1. Ta2TeO8 in C2/m, monoclinic: DFT (r2SCAN) r2SCAN gap without the coupling 3.31 eV